With r2SCAN+rVV10, we obtain for the etch step *OH + *OH → *O + H2O(g) (H2O forming from OH and a neighbouring OH; once the site has reacted with 2 HBr) on bare IrO2(110) (1.20 nm² cell) (remark: a structure isn't fully relaxed; the initial surface may have a lower form) a ZPE correction to the reaction energy toward the non-interacting products of -0.20 eV. With r2SCAN+rVV10, we obtain for the reaction H2O(g) → OH* + H* (dissociative adsorption) at two atoms of one trimer (bare As and bare As) on clean (2×2)-reconstructed GaAs(111)B surface (1.66 nm² supercell) (remark: other bonds change too) a ZPE correction to the reaction energy, separated reactants → product of -0.03 eV. Calculations on the etch step F(g) → F (on the site's own Si), with none of the surface's bonds parted (the first reaction of F• near the Si-Si back bond of (*Si)3SiBr) on mono-Br-terminated Si(111), one Br per top-layer Si (1.15 nm² supercell) with r2SCAN+rVV10 (remark: its electronic state is in doubt) yield a ZPE correction to the reaction energy (separated reactants → product) of 0.05 eV. With r2SCAN+rVV10, we obtain for the reaction Si-O + HCl → Si-Cl + H-O of one molecule with one Si-O bond in La₂Si₂O₇ in the amorphous state (at one 1.61 Å bond of the attacked SiO4 unit, selected for low transition-state energy, the leaving O bound to 1 Si and 2 La at 99° and 109° from the bond) (remark: a learned potential made the glass; other bonds change too; the molecule falls apart with no barrier; the attacked bond doesn't fully break; includes a lasting rearrangement of the glass) a ZPE correction to ΔE_rxn (relative to the separated gas molecule and glass) of 0.16 eV.